Simulation summary

Q: What does one-shot HSE06 on r2SCAN+rVV10 orbitals and geometries give for a polar o-phase (Pca21) Hf0.5Zr0.5O2 (001) film with 6 layers of metal ions and vacuum on both sides (polarization along c, alternating Hf and Zr planes, 1×2 surface cell, 2 × (OH⁻ on +P, H⁺ on −P), 2 Ga on Hf sites and 1 O vacancy per 53 Å² cell, dopants in the surface cation layer on the −P side) (remark: not checked against measurements; includes a lasting rearrangement of the host; sensitive to the arrangement of H; the k-mesh can miss a band edge)?
A: The ionization energy (IE) of the surface toward which the polarization points is 7.41 eV, the ionization potential (IP) of the negative polar face is 6.43 eV, the EA (positive polar face) is 2.63 eV, the electron affinity (negative polarization face) is 1.65 eV and the calculated band gap Eg (counting any surface states) is 4.8 eV.

Task: estimate the RPBE//rev-vdW-DF2 result for the bond-breaking step CH3NH* → CH3* + NH* on the Mo/Si-terminated (110) slab of tetragonal MoSi2.
Answer: forward activation barrier from the adsorbed reactant 1.69 eV

Task: estimate the LAK on r2SCAN geometries result for an In atom (bonded to 6 O; to 5 O without the defect; 2.67 Å from the defect) at interstitial H (charge +1; as a hydroxyl; nearest metals In at 2.7 Å, In at 2.7 Å, In at 2.8 Å, Ga at 3.0 Å and Ga at 3.4 Å) in amorphous In-Ga-O with In:Ga = 1:1 (remark: such values missed their lab check, which had only other elements; a learned potential made the glass).
Answer: ¹¹⁵In quadrupolar coupling constant C_Q -273 MHz

Task: estimate the r2SCAN ΔSCF on r2SCAN+rVV10 geometries result for a C atom (bonded to 3 C, and to Rh of the surface) of intact adsorbed Pt(MeCp)Me3 on bare Rh(111) surface (adsorbed at an areal density of 1.01/nm²) (remark: its lab check passed, but had no case like this; partly dissociated, with a bond stretched by over 18%).
Answer: C 1s binding energy (referenced to the Fermi level, calibrated to one measured line) 283.58 eV

Q: What does HSE06 (partly with r2SCAN force constants) + T-matrix and Boltzmann transport give for the point defect Mn_Ga in rhombohedral ZnInGaO4 (zinc indium gallium oxide) [R3m] (ordered host lattice, charge-neutral defect with 4 unpaired electron spins, N_defect = 1 x 10^20 cm^-3) (remark: the same calculation in r2SCAN missed its lab check; leaves out scattering by the defect's spin or reorientation; the real, disordered material conducts heat much less well)?
A: The lattice thermal conductivity perpendicular to the c axis at 300 K is 27.2 W/m·K and the κL ∥ c at 300 K is 17.6 W/m·K.

Q: What does PBEsol ΔSCF on r2SCAN+rVV10 geometries give for a Cl atom (in Cl3Si; bonded to Si; Cl-Si 2.07 Å; one of 2 alike) of the adsorbed product of the step Si2Cl6 → SiCl3* + SiCl3* (SiCl3 = trichlorosilyl) on bare AlN(10-10) (coverage 1.08 per nm²) (remark: its lab check passed, but had no case like this; the product may have lower forms)?
A: The Cl 2p3/2 core-level binding energy (CLBE, from the surface's pre-adsorption vacuum level, aligned to one measured peak) is 204.27 eV.

Q: What does r2SCAN give for a Ga atom (neighbours O at 1.83, 1.84, 1.91 and 1.97 Å; nearest metal Ga at 3.17 Å; 2.04 Å from the defect) at an O vacancy (charge +2; the missing O was bonded to 3 In and 1 Ga; nearest metals Ga at 2.0 Å, In at 2.3 Å, In at 2.7 Å, In at 2.8 Å and In at 3.1 Å) in amorphous In-Ga-O with In:Ga = 3:1 (remark: such values missed their lab check; a learned potential made the glass)?
A: The gallium-71 quadrupolar coupling C_Q is 22.9 MHz and the asymmetry parameter η of the electric field gradient tensor is 0.56.

Q: What does r2SCAN+rVV10 give for a top Cu atom (originally bonded to 3 Cl) carrying 2 py (py = pyridine) on CuCl(110) facet (surface unit cell of 1.60 nm²) (remark: the whole slab distorted, so it may not be the real surface)?
A: The QTAIM charge of the Cu atom is 0.61 e, the total Bader charge of the ligands is 0.19 e, the outward movement of the Cu atom is 1.99 Å, the shortest Cu–surface bond length is 2.65 Å and the number of surface bonds retained by the Cu atom is 1.

Q: What does rev-vdW-DF2//r2SCAN+rVV10 give for SiMe3(NMe2) adsorbed on Si(100)-(2×1), with one Br on each dimer atom (molecular adsorption, coverage 0.85 nm⁻²) (remark: not checked against measurements)?
A: The adsorption energy, defined as E(adsorbate/surface) − E(surface) − E(free adsorbate) is -0.51 eV.

Task: estimate the r2SCAN result for Mn substituting for Ti at the coincidence interface of C54 TiSi2(001) with Si-terminated 3C-SiC(111) (substituting for Ti 1.0 Å from the interface plane, one solute atom per 0.59 nm², matched at 3:7 surface cells, rotated by 10.7°, SiC strained by 1.6% and 1%, with a the shortest axis and c the longest) (remark: not checked against measurements; an idealized interface, with no sites tried inside the SiC).
Answer: segregation energy relative to a substitutional site in bulk TiSi2 (negative = favorable segregation) -0.31 eV

Task: estimate the harmonic transition-state theory on RPBE//rev-vdW-DF2 result for the reaction Co(CO)3(NO)* → Co(CO)3* + NO* on Al/Co-terminated CoAl(110) precovered with 17.6 Co per nm² (0.91 nm² cell) (remark: may include the slab's own magnetism; it may split as it lands; no saddle was found on the path; may be too fast, as any rise to the separated fragments isn't counted).
Answer: 200 °C forward rate constant, log10(k/s⁻¹) 5.9, 300 °C forward rate constant, log10(k/s⁻¹) 7.4 and 400 °C forward rate constant, log10(k/s⁻¹) 8.5

Task: estimate the ωB97M-V/SMD//B3LYP-D4 result for aqueous Si-C bond cleavage of SiF3-CH=CH2 by HF2⁻ (cluster model of an as-deposited or plasma-treated low-k film) (3 additional explicit H₂O, etchant at 1 mol L⁻¹, associative reaction path) (remark: this method missed its lab check; no saddle was found, so a constrained structure stands in for it).
Answer: activation free energy from the separated reactants to the first transition state (Si–F bond formation) at 25 °C 29.5 kJ/mol

Q: What does DD-r2SCAN give for interstitial Te in zinc-blende CdTe [F-43m] (net spin 1 μB at charge +1 and 0 μB at charge 0) (remark: such values missed their lab check)?
A: The photoluminescence linewidth at 0 K for recombination of a conduction-band electron with the defect in charge state +1 is 0.10 eV and the PL FWHM (0 K, hole capture, initial charge 0) is 0.10 eV.

Q: What does r2SCAN+rVV10 give for initially bare GaN(10-10), after adsorbing 9.1 HBr per nm² (0.99 nm² cell) (remark: a rebuilt layer, which a real surface needn't reach; from a provisional projection)?
A: The mean ICOHP per H-N bond, added H with 1 N neighbors is -8.64 eV and the average covalent bond order ICOBI between H and N for newly added H bonded to 1 N is 0.83.

Task: estimate the rev-vdW-DF2 result for orthorhombic P [Cmce] (A17 type, a < c < b, [010] tensile loading with all other stress components relaxed) (remark: past the first instability in r2SCAN+rVV10).
Answer: true stress σ at a tensile strain of 7.5% 2.26 GPa, true stress σ at a tensile strain of 8.8% 2.40 GPa, true stress σ at a tensile strain of 10% 2.47 GPa, true stress σ at a tensile strain of 11.2% 2.49 GPa, true stress σ at a tensile strain of 12.5% 2.47 GPa and true stress σ at a tensile strain of 15% 2.43 GPa

Task: estimate the optB86b-vdW on r2SCAN geometries result for the point defect Rh_Ta in tetragonal Ta4N3 (tantalum nitride) [I4/mmm] (vacancy-ordered rock-salt structure, lowest-energy inequivalent site) (remark: not checked against measurements).
Answer: dissolution energy of Rh with elemental bulk Rh and Ta as reference states 1.97 eV